First-principles data

| Formula | Space group | Functional | Remark | Harmonic mean of the directional hole effective masses [m0] |
|---|---|---|---|---|
| tetragonal CsNaS | P42/mmc | DFT (PBEsol) | - | 1.708 |
| monoclinic In3GaSe3S | Cm | r2SCAN+rVV10 | - | 0.269 |
| Sc2Si4O11 | P-1 | rVV10 | doubtful | 5.941 |
| monoclinic Ca3Mg3N4 | C2 | DFT (LDA) | doubtful | 0.645 |